Compound  Space group  System  Method  Remark  Result  experiment
Au7Co  Fm-3m  on the lattice of Ir7Co  SevenNet-l3i5 (machine-learned potential)  -  G$_{VRH}$ 66.87 GPa; Young's modulus (Voigt–Reuss–Hill average) 189.0 GPa; single-crystal elastic constant C11 405.7 GPa; single-crystal elastic constant C12 343.8 GPa; single-crystal elastic constant C44 111.3 GPa; Poisson's ratio (Hill) 0.414  -
Zn$_{5}$Hg$_{2}$Se$_{7}$  R3m, #160  -  Stillinger-Weber (force field)  -  G$_{VRH}$ 24.87 GPa; Young's modulus (Voigt–Reuss–Hill average) 65.73 GPa; single-crystal elastic constant C11 104.9 GPa; single-crystal elastic constant C12 47.43 GPa; single-crystal elastic constant C13 39.84 GPa; single-crystal elastic constant C33 91.44 GPa  -
Ta$_{3}$Co$_{5}$  Cmmm, #65  -  EAM (force field)  doubtful: it relaxed to a cell whose proportions differ from the given one's by over 8%  G$_{VRH}$ 72.61 GPa; Young's modulus (Voigt–Reuss–Hill average) 195.2 GPa; Poisson's ratio (Hill) 0.344; polycrystalline longitudinal sound velocity 4.787 km/s; speed of sound (shear waves, polycrystal) 2.335 km/s; elastic Debye temperature θ$_{D}$ 331.7 K  -
BeCu$_{2}$SiS$_{4}$  Aem2, #39  -  PET-OMAD-S (machine-learned potential)  -  G$_{VRH}$ 42.04 GPa; Young's modulus (Voigt–Reuss–Hill average) 109.5 GPa; highest zone-center phonon frequency of the computed cell 572.4 cm⁻¹; energy relative to the I-42m ordering -14.89 meV/atom; Poisson's ratio (Hill) 0.302; polycrystalline longitudinal sound velocity 6.304 km/s  -
CdHgZn$_{2}$S$_{4}$  Ama2, #40  -  PET-OMat-S (machine-learned potential)  -  G$_{VRH}$ 23.70 GPa; Young's modulus (Voigt–Reuss–Hill average) 62.66 GPa; highest zone-center phonon frequency of the computed cell 308.7 cm⁻¹; energy relative to the I-4 ordering 14.96 meV/atom; Poisson's ratio (Hill) 0.322; polycrystalline longitudinal sound velocity 4.199 km/s  -
MgAgScSe$_{3}$  Cm, #8  -  PET-OMat-S+D3(BJ) (machine-learned potential)  -  G$_{VRH}$ 6.52 GPa; Young's modulus (Voigt–Reuss–Hill average) 18.75 GPa; Poisson's ratio (Hill) 0.439; polycrystalline longitudinal sound velocity 3.740 km/s; speed of sound (shear waves, polycrystal) 1.232 km/s; elastic Debye temperature θ$_{D}$ 139.7 K  -
Mg3RuPd2Ge3  P-62m  -  PET-OMAD-S (machine-learned potential)  -  G$_{VRH}$ 47.58 GPa; Young's modulus (Voigt–Reuss–Hill average) 125.0 GPa; single-crystal elastic constant C11 185.4 GPa; single-crystal elastic constant C12 95.97 GPa; single-crystal elastic constant C13 79.48 GPa; single-crystal elastic constant C33 138.0 GPa  -
RaO  Fm-3m  -  DFT-r2SCAN  -  G$_{VRH}$ 32.52 GPa; Young's modulus (Voigt–Reuss–Hill average) 84.21 GPa; single-crystal elastic constant C11 117.9 GPa; single-crystal elastic constant C12 43.69 GPa; single-crystal elastic constant C44 29.78 GPa  -
MnRh2Cu6  C2/m  -  SevenNet-0 (machine-learned potential)  -  G$_{VRH}$ 38.66 GPa; Young's modulus (Voigt–Reuss–Hill average) 105.9 GPa; Poisson's ratio (Hill) 0.370; polycrystalline longitudinal sound velocity 4.469 km/s; speed of sound (shear waves, polycrystal) 2.032 km/s; elastic Debye temperature θ$_{D}$ 292.7 K  -
K$_{2}$SrCdSb$_{2}$  P-4m2, #115  -  DFT-PBEsol  -  G$_{VRH}$ 11.26 GPa; Young's modulus (Voigt–Reuss–Hill average) 28.72 GPa; single-crystal elastic constant C11 41.31 GPa; single-crystal elastic constant C12 12.14 GPa; single-crystal elastic constant C13 12.65 GPa  -
TaZrCoSi$_{2}$  C2/m, #12  -  PET-OMat-S (machine-learned potential)  -  G$_{VRH}$ 105.9 GPa; Young's modulus (Voigt–Reuss–Hill average) 265.3 GPa; Poisson's ratio (Hill) 0.252; polycrystalline longitudinal sound velocity 6.120 km/s; speed of sound (shear waves, polycrystal) 3.523 km/s; elastic Debye temperature θ$_{D}$ 471.6 K  -
CdSe  P63/mmc  started as C2/m  DFT (LDA)  -  G$_{VRH}$ 14.89 GPa; Young's modulus (Voigt–Reuss–Hill average) 41.38 GPa; single-crystal elastic constant C11 86.02 GPa; single-crystal elastic constant C12 70.51 GPa; single-crystal elastic constant C13 36.60 GPa; single-crystal elastic constant C33 102.7 GPa  CdSe (P63mc): shear modulus 15 GPa (polycrystal, 298 K), Young's modulus 42 GPa
Fe$_{4}$CoPt$_{3}$  P4/mmm, #123  -  EAM (force field)  -  G$_{VRH}$ 38.63 GPa; Young's modulus (Voigt–Reuss–Hill average) 107.3 GPa; single-crystal elastic constant C11 295.1 GPa; single-crystal elastic constant C12 149.1 GPa; single-crystal elastic constant C13 186.1 GPa; single-crystal elastic constant C33 163.1 GPa  -
Gd$_{2}$Ag$_{2}$In  P4/mbm, #127  cell parameters taken from Gd$_{2}$Ni$_{2}$In  PET-OMat-S (machine-learned potential)  -  G$_{VRH}$ 29.31 GPa; Young's modulus (Voigt–Reuss–Hill average) 81.20 GPa; single-crystal elastic constant C11 158.8 GPa; single-crystal elastic constant C12 79.98 GPa; single-crystal elastic constant C13 114.9 GPa; single-crystal elastic constant C33 123.7 GPa  -
AgAlSiO4  I-4  -  DFT-PBEsol  -  G$_{VRH}$ 32.02 GPa; Young's modulus (Voigt–Reuss–Hill average) 85.50 GPa; single-crystal elastic constant C11 128.4 GPa; single-crystal elastic constant C12 53.82 GPa; single-crystal elastic constant C13 74.42 GPa  -
CsBe$_{2}$I$_{5}$  C2, #5  -  PET-OMat-S (machine-learned potential)  -  G$_{VRH}$ 4.77 GPa; Young's modulus (Voigt–Reuss–Hill average) 11.78 GPa; Poisson's ratio (Hill) 0.234; polycrystalline longitudinal sound velocity 1.861 km/s; speed of sound (shear waves, polycrystal) 1.096 km/s; elastic Debye temperature θ$_{D}$ 104.8 K  -